Calculated properties

| Crystal | Symmetry | Case | Functional | Remark | Result |
|---|---|---|---|---|---|
| tetragonal PbTiO3 | - | Zn at the Ti position (Zn_Ti) | DD-RSH-CAM | may be too deep; a charge may not be stable | ZPL (e⁻ capture at q = -1) 3.32 eV; Franck–Condon shift for electron capture at charge -1 0.96 eV; avg. phonon energy (e⁻ capture at q = -1) 40 meV; lower bound on the Huang–Rhys factor S for electron capture in charge state -1 23.9; classical electron capture barrier ΔE_b (initial charge -1) 1.45 eV; E_em (radiative e⁻ capture, initial charge -1) 2.36 eV |
| cristobalite-like GeSe2 | I-42d | Sn on Se's site | r²SCAN+rVV10 with HSE06 band edges | - | ZPL (e⁻ capture at q = +2) 1.58 eV; Franck–Condon shift for electron capture at charge +2 0.54 eV; avg. phonon energy (e⁻ capture at q = +2) 16 meV; lower bound on the Huang–Rhys factor S for electron capture in charge state +2 34.6; classical electron capture barrier ΔE_b (initial charge +2) 0.50 eV; full width at half maximum of the emission band at 300 K for electron capture at charge +2 0.40 eV |
| orthorhombic Sb2Se3 | Pnma | C on Sb's site, on the 4c site with 5 Se neighbours at a mean 2.84 Å | DD-RSH-CAM | this method missed its lab check on levels | ZPL position for hole capture by a center of charge -1 1.25 eV |
| zircon-type HfSiO4 | - | La at the Si position (La_Si) | DD-RSH-CAM | a charge may not be stable; this method missed its lab check on levels | ZPL (e⁻ capture at q = 0) 5.57 eV; Franck–Condon shift for electron capture at charge 0 1.72 eV; avg. phonon energy (e⁻ capture at q = 0) 91 meV; lower bound on the Huang–Rhys factor S for electron capture in charge state 0 18.8; classical electron capture barrier ΔE_b (initial charge 0) 2.16 eV; E_em (radiative e⁻ capture, initial charge 0) 3.85 eV |
| cubic CaF2 | - | Si at the F position (Si_F) | DD-RSH-CAM | - | ZPL position for hole capture by a center of charge +2 8.35 eV; lattice relaxation energy for hole capture by the +2 charge state 3.22 eV; ⟨ħω⟩ (h⁺ capture, initial q = +2) 36 meV; lower limit of the Huang-Rhys parameter for hole capture at q = +2 90.0; classical barrier ΔE_b for non-radiative hole capture in the +2 charge state 2.04 eV; vertical emission energy for radiative hole capture by the +2 state 5.13 eV |
| rutile TiO2 | P42/mnm | Pb on Ti's site | r²SCAN with HSE06 band edges | - | ZPL position for hole capture by a center of charge -2 2.44 eV; lattice relaxation energy for hole capture by the -2 charge state 0.69 eV; ⟨ħω⟩ (h⁺ capture, initial q = -2) 67 meV; lower limit of the Huang-Rhys parameter for hole capture at q = -2 10.3; classical barrier ΔE_b for non-radiative hole capture in the -2 charge state 1.10 eV; FWHM at 300 K of the luminescence from hole capture by a centre of charge -2 0.55 eV |
| α-TeO2 | P41212 | Ga at the Te position (Ga_Te) | r²SCAN with HSE06 band edges | a lower state may be missing; the carriers may be the host's own; a charge may not be stable | ZPL position for hole capture by a center of charge -3 3.52 eV; lattice relaxation energy for hole capture by the -3 charge state 1.03 eV; ⟨ħω⟩ (h⁺ capture, initial q = -3) 43 meV; classical barrier ΔE_b for non-radiative hole capture in the -3 charge state 1.50 eV; FWHM at 300 K of the luminescence from hole capture by a centre of charge -3 0.60 eV |
| HfZrO4 | Cmmm | Y at the Zr position (Y_Zr) | DD-RSH-CAM | a lower state may be missing; this method missed its lab check on levels | ZPL (e⁻ capture at q = 0) 5.15 eV; Franck–Condon shift for electron capture at charge 0 1.61 eV; avg. phonon energy (e⁻ capture at q = 0) 48 meV; lower bound on the Huang–Rhys factor S for electron capture in charge state 0 33.2; classical electron capture barrier ΔE_b (initial charge 0) 1.95 eV; E_em (radiative e⁻ capture, initial charge 0) 3.54 eV |
| CuAu-ordered GaAlAs2 | - | Pt at the Al position (Pt_Al), alloy with ordered site occupancies | r²SCAN with HSE06 band edges | - | ZPL (e⁻ capture at q = 0) 0.95 eV; Franck–Condon shift for electron capture at charge 0 0.15 eV; avg. phonon energy (e⁻ capture at q = 0) 26 meV; classical electron capture barrier ΔE_b (initial charge 0) 1.05 eV; full width at half maximum of the emission band at 300 K for electron capture at charge 0 0.22 eV |
| cubic In2O3 | - | Ru at the In position (Ru_In), site 8a, first coordination shell 6 × O, average site–O distance 2.18 Å | r²SCAN with HSE06 band edges | - | ZPL position for hole capture by a center of charge +1 1.68 eV; lattice relaxation energy for hole capture by the +1 charge state 0.54 eV; ⟨ħω⟩ (h⁺ capture, initial q = +1) 64 meV; lower limit of the Huang-Rhys parameter for hole capture at q = +1 8.5; classical barrier ΔE_b for non-radiative hole capture in the +1 charge state 0.60 eV; FWHM at 300 K of the luminescence from hole capture by a centre of charge +1 0.48 eV |
| B4C | Cm | interstitial Cu | r²SCAN with HSE06 band edges | a lower state may be missing | ZPL position for hole capture by a center of charge -1 2.70 eV; lattice relaxation energy for hole capture by the -1 charge state 0.97 eV; FWHM at 300 K of the luminescence from hole capture by a centre of charge -1 0.60 eV |
| wurtzite BeO | - | As at the Be position (As_Be) | r²SCAN with HSE06 band edges | - | ZPL position for hole capture by a center of charge 0 5.31 eV; lattice relaxation energy for hole capture by the 0 charge state 1.62 eV; ⟨ħω⟩ (h⁺ capture, initial q = 0) 78 meV; lower limit of the Huang-Rhys parameter for hole capture at q = 0 20.7; classical barrier ΔE_b for non-radiative hole capture in the 0 charge state 2.11 eV; FWHM at 300 K of the luminescence from hole capture by a centre of charge 0 0.88 eV |